Calculated properties

With r²SCAN+rVV10, we obtain for bis(ethylcyclopentadienyl)ruthenium adsorbed on a full inhibitor layer of aniline (bound by aniline → C6H6N* + ½ H2; 2.7 per nm²) on clean W(110) (surface cell area 1.48 nm²) (remark: not checked against measurements) an energy change on adsorption of the intact molecule (negative if bound) of -1.03 eV.

Calculations on H2O adsorbed on a full inhibitor layer of 1,3-dimethylimidazol-2-ylidene (bound by IMe → C5H7N2* + ½ H2; 3.8 per nm²) on bare Ru(0001) (1.57 nm² cell) with r²SCAN+rVV10 (remark: this method missed its lab check on layers' densities and losses) yield an energy change on adsorption of the intact molecule (negative if bound) of -0.53 eV.